When rubidium indium oxide (RbIn$_3$O$_5$) in Pnma, #62 is calculated with r²SCAN, the binding energy of a hydrogen-like donor is 32.9 meV, the orbital radius of a hydrogen-like donor is 17.3 Å and the static permittivity that screens a point charge is 12.7. We ran r²SCAN on RbMgPO$_4$ (rubidium magnesium phosphate) in Pnma, #62 and found that its density is 2.95 g/cm³, its energy above competing phases is 13 meV/atom and its cohesive energy is 5.16 eV/atom. When the YSbSe$_3$ (100) surface in Pnma, #62 is calculated with r2SCAN+rVV10, the ionization energy is 5.7 eV. We ran r2SCAN+rVV10 on the (111) face of K$_2$WSe$_4$ (potassium tetraselenotungstate) in Pnma, #62 and found that its surface energy is 0.2 J/m2. When hafnium titanium phosphide (HfTi$_3$P$_2$) in I4mm, #107 is calculated with r²SCAN, the computed band gap is 0.0 eV. When aluminum zirconium nitride (AlZr$_4$N$_3$) in P6$_3$/mmc, #194 is calculated with r²SCAN, the surface energy of the lowest termination of the easiest face at the N-rich limit is 1.78 J/m² and the work function of the lowest termination of the easiest face at the N-rich limit is 3.08 eV. We ran r²SCAN on zirconium copper germanide (Zr$_3$Cu$_4$Ge$_2$) in P-62m, #189 and found that its formation energy is -0.5 eV/atom. We ran r²SCAN on cerium cobalt silicide (Ce$_2$Co$_{12}$Si$_7$) in P-6, #174 and found that its volume is 13 Å³/atom. When the (001) face of potassium uranium oxide (K$_4$UO$_5$) in I4/m, #87 (slab: large) is calculated with the study of adsorption in HSE06 (starting from r2SCAN's structures), the adsorption energy of CO by HSE06 is -0.88 eV. We ran r²SCAN on copper ruthenium oxide (CuRuO$_4$) in P2$_1$/c, #14 and found that its volume is 10 Å³/atom. When CaMg$_{14}$FeSi$_8$O$_{32}$ in P-1, #2 is calculated with r2SCAN+U, the shear modulus is 79 GPa and the Young's modulus is 197 GPa. We ran HSE on Mg8Al8O7N8Se in P1 and found that its formation energy is -1.9 eV/atom.